{"compound": "CsCuSe", "space_group": "No. 63", "method": "hybrid DFT (HSE06)", "calculated energy band gap [eV]": 2.65}
{"compound": "Cd₂OS", "space_group": "No. 26", "method": "hybrid DFT (HSE06)", "calculated energy band gap [eV]": 1.30}
{"compound": "TlTaCl6", "space_group": "P312", "method": "DFT-PBE", "calculated energy band gap [eV]": 2.92}
{"compound": "ScCu₅", "space_group": "No. 216", "method": "DFT (r2SCAN)", "calculated energy band gap [eV]": 0.00}
{"compound": "Sr₂PtO₂", "space_group": "No. 139", "method": "hybrid DFT (HSE06)", "calculated energy band gap [eV]": 1.33}
{"compound": "TiAsSe", "space_group": "No. 71", "method": "r2SCAN+rVV10", "calculated energy band gap [eV]": 0.00}
{"compound": "half-Heusler CaAuBi", "method": "r2SCAN+rVV10", "calculated energy band gap [eV]": 0.00}
{"compound": "Ca2FeZrO6", "space_group": "P21/c", "method": "r2SCAN+U", "calculated energy band gap [eV]": 0.00}